{"formula": "trigonal AlSnSbO6", "sg": "P-31c", "case": "Sb(Sn) center", "xc": "r2SCAN with HSE06 band edges", "remark": "further charges may be stable", "unpaired electrons (charge +1)": 0.00, "unpaired electrons (charge 0)": 1}
{"formula": "cubic InGa3As4", "sg": "P-43m", "case": "V(In) center", "xc": "r2SCAN+rVV10 with HSE06 band edges", "remark": "further charges may be stable", "unpaired electrons (charge +1)": 0.00, "unpaired electrons (charge -1)": 2, "unpaired electrons (charge -2)": 1, "unpaired electrons (charge -3)": 0.00}
{"formula": "tetragonal KAgO", "sg": "I4/mmm", "case": "Ni(Ag) center", "xc": "r2SCAN with HSE06 band edges", "unpaired electrons (charge +1)": 2, "unpaired electrons (charge 0)": 1}
{"formula": "tetragonal HfTiO4", "sg": "I41/a", "case": "H(i) center", "xc": "r2SCAN with HSE06 band edges", "unpaired electrons (charge +1)": 0.00, "unpaired electrons (charge 0)": 1, "unpaired electrons (charge -1)": 0.00}
{"formula": "delafossite CuScO2", "sg": "R-3m", "case": "F(O) center", "xc": "r2SCAN with HSE06 band edges", "unpaired electrons (charge +1)": 0.00, "unpaired electrons (charge 0)": 1, "unpaired electrons (charge -1)": 0.00}
{"formula": "CaBi2O4", "sg": "C2/c", "case": "O vacancy, site 8f at 0.1 0.06 0.28", "xc": "r2SCAN with HSE06 band edges", "remark": "further charges may be stable", "unpaired electrons (charge +2)": 0.00, "unpaired electrons (charge +1)": 1, "unpaired electrons (charge 0)": 0.00}
{"formula": "cuspidine (Ca4Si2O7F2)", "case": "Mn(Ca) center, at (0.03, 0.08, 0.32) on a 4e lattice site", "xc": "r2SCAN with HSE06 band edges", "unpaired electrons (charge +2)": 3, "unpaired electrons (charge +1)": 4, "unpaired electrons (charge 0)": 5}
{"formula": "tetragonal SiSe2", "sg": "I-42d", "case": "Ni(Si) center", "xc": "r2SCAN+rVV10 with HSE06 band edges", "unpaired electrons (charge 0)": 2, "unpaired electrons (charge -2)": 2}
{"formula": "half-Heusler ZrCoBi", "case": "C(Bi) center", "xc": "r2SCAN with HSE06 band edges", "unpaired electrons (charge +3)": 0.00, "unpaired electrons (charge +1)": 0.00, "unpaired electrons (charge 0)": 1, "unpaired electrons (charge -1)": 0.00}
{"formula": "hexagonal ZrS2", "sg": "P63mc", "case": "Cl(S) center, at (0, 0, 0.12), Wyckoff 2a", "xc": "r2SCAN+rVV10 with HSE06 band edges", "unpaired electrons (charge +1)": 0.00, "unpaired electrons (charge 0)": 1}
{"formula": "hexagonal Rb2Zn2AsP", "sg": "P-6m2", "case": "Cr(Zn) center, on the 1c lattice site with fractional coordinates 1/3, 2/3, 0", "xc": "r2SCAN+rVV10 with HSE06 band edges", "remark": "further charges may be stable", "unpaired electrons (charge 0)": 4, "unpaired electrons (charge -1)": 5}
{"formula": "orthorhombic Au2O3", "sg": "Fdd2", "case": "Cl(O) center, at (0, 0, 0.06), Wyckoff 8a", "xc": "r2SCAN with HSE06 band edges", "unpaired electrons (charge +1)": 0.00, "unpaired electrons (charge 0)": 1}
{"formula": "NiAs-type BaO", "sg": "P63/mmc", "case": "V(Ba) center", "xc": "r2SCAN with HSE06 band edges", "unpaired electrons (charge 0)": 0.00, "unpaired electrons (charge -1)": 1, "unpaired electrons (charge -2)": 0.00}
{"formula": "T-YTaO4", "case": "Ta(Y) center", "xc": "r2SCAN with HSE06 band edges", "remark": "further charges may be stable", "unpaired electrons (charge +2)": 0.00, "unpaired electrons (charge +1)": 1, "unpaired electrons (charge 0)": 2}
{"formula": "wurtzite CdTe", "sg": "P63mc", "case": "Ag(Cd) center", "xc": "r2SCAN+rVV10 with HSE06 band edges", "unpaired electrons (charge 0)": 1, "unpaired electrons (charge -1)": 0.00}
{"formula": "monoclinic BaSi7N10", "sg": "Pc", "case": "Al(Si) center, at (0.11, 0.38, 0.36), Wyckoff 2a", "xc": "r2SCAN with HSE06 band edges", "remark": "further charges may be stable", "unpaired electrons (charge 0)": 1, "unpaired electrons (charge -1)": 0.00}
{"formula": "monoclinic Bi2TeO6", "sg": "P21/c", "case": "Te(i) center", "xc": "r2SCAN with HSE06 band edges", "remark": "further charges may be stable", "unpaired electrons (charge +4)": 0.00, "unpaired electrons (charge +2)": 0.00, "unpaired electrons (charge +1)": 1, "unpaired electrons (charge 0)": 0.00, "unpaired electrons (charge -2)": 0.00}
{"formula": "trigonal FrSc(SeO4)2", "sg": "P-3", "case": "F(O) center, crystallographic site 2d, x/a = 1/3, y/b = 2/3, z/c = 0.13", "xc": "r2SCAN with HSE06 band edges", "unpaired electrons (charge +1)": 0.00, "unpaired electrons (charge 0)": 1, "unpaired electrons (charge -1)": 0.00}
{"formula": "rhombohedral Sb2Te3", "sg": "R-3m", "case": "interstitial W", "xc": "r2SCAN+rVV10 with HSE06 band edges", "remark": "further charges may be stable", "unpaired electrons (charge +2)": 2}
{"formula": "monoclinic C8H8O2", "sg": "P21/c", "case": "Cl(O) center, at (0.11, 0.05, 0.87) on a 4e lattice site", "xc": "r2SCAN+rVV10 with HSE06 band edges", "unpaired electrons (charge +1)": 0.00, "unpaired electrons (charge 0)": 1}
{"formula": "monoclinic C15H10CdO6", "sg": "P2/c", "case": "V(H) center, at (x, y, z) = (0.47, 0.07, 0.1), Wyckoff 4g", "xc": "r2SCAN+rVV10 with HSE06 band edges", "unpaired electrons (charge +1)": 0.00, "unpaired electrons (charge 0)": 1}
{"formula": "monoclinic ZnZrNb2O8", "sg": "P2", "case": "Ti(Nb) center, Wyckoff 1c, x = 0.5, y = 0.52, z = 0", "xc": "r2SCAN with HSE06 band edges", "unpaired electrons (charge +3)": 0.00, "unpaired electrons (charge +1)": 0.00, "unpaired electrons (charge 0)": 1, "unpaired electrons (charge -1)": 0.00}
{"formula": "La2TiO5", "sg": "Pnma", "case": "Cl on O's site, site 4c at 0.26 0.25 0.38", "xc": "r2SCAN with HSE06 band edges", "unpaired electrons (charge +1)": 0.00, "unpaired electrons (charge 0)": 1, "unpaired electrons (charge -1)": 0.00}
{"formula": "monoclinic AgZn2GaSe4", "sg": "Pm", "case": "V(Ga) center", "xc": "r2SCAN with HSE06 band edges", "remark": "further charges may be stable", "unpaired electrons (charge -2)": 1}